First-principles data

crystal	symmetry	case	functional	remark	result
gallium antimonate	C2/m, #12	using the ScSbO4 cell parameters	r²SCAN	-	static dielectric constant 14.9
AlZn3Sc4	R-3m, #166	-	PET-MAD-S 1.6 (machine-learned potential)	without LO-TO splitting	top zone-centre optical mode 289 cm-1